Simulation summary

1. ordered InP0.8As0.2 (I-4m2, tetragonal), (100) slab, thickness t = 4.2 Å: LDA computed band gap 1.6 eV
2. face-centered cubic Co, Sn_Co defect, 1 out of 27: PW91 density of states within about 0.4 eV of the Fermi level 1.148 states/eV per atom, spin polarisation near the Fermi level -61.00 %, largest spin moment on one atom 1.678 μB
3. WMo2Si6, (001) film, about 10 Å thick ({100} on the underlying tetragonal axes): PBE work function 4.8 eV
4. NiFe3S4, isolated sheet: LDA (remark: doubtful) density of states within about 0.4 eV of the Fermi level 0.628 states/eV per atom
5. ordered Si0.5Sn0.5 (P3m1, trigonal), (11-20) slab, H-passivated thin film, t = 6.4 Å: PBE distance between the film's outermost nuclei other than H 4.729 Å, shortest distance between two atoms other than H 2.391 Å
6. SnTi2ZrTe8 (P2/m, monoclinic), V_Te^× defect (next to 2 Ti and 1 Zr), vs. pure elements, 24 atoms/cell: PBE+D3(BJ) formation energy 1.9 eV
7. ordered GeS0.5Se0.5 (Pmc21, orthorhombic): LDA volume 20 Å³/atom
8. AlInZnS4 (R3m, rhombohedral), Sn_In defect, 1 out of 4: mBJ (remark: doubtful: the moment doesn't fit the electron count, so bands are partly filled on this k-mesh) net spin moment of the cell 0.778 μB, largest spin moment on one atom 0.207 μB